Calculated properties

Formula, Symmetry, Functional, Result
LiBF₄, No. 88, HSE06, calculated Eg^dir 11.23 eV
Sn5GeAs4, P3m1, r²SCAN, density 5.35 g/cm³; decomposition energy (negative if stable) 39 meV/atom; cohesion energy 3.19 eV per atom; electronic DOS g(EF) 0.013 per eV per atom
TlP₆Cl, No. 7, LDA, density 4.18 g/cm³
ZnMnSe₂, No. 156, r²SCAN, E_f -0.88 eV per atom
KMnGaF₇, No. 74, r2SCAN+U, density 3.44 g/cm³
Cs₂TlSbCl₆, No. 148, r2SCAN+rVV10, E_f -1.65 eV per atom
Li₂CaGeO₄, No. 121, r²SCAN, density 3.66 g/cm³; decomposition energy (negative if stable) -15 meV/atom; cohesion energy 5.01 eV per atom
HgCdSe₂, No. 15, r2SCAN+rVV10, CBM effective mass 0.32 m_e